Simulation summary

Within rev-vdW-DF2, MoO(C$_6$H$_6$)(a) → Mo(C$_6$H$_6$)(a) + O(a) on the Mo(321) facet (remark: this method missed its lab check; only an estimate, as no saddle converged) is found to have an activation barrier from the adsorbed reactant of 0.72 eV.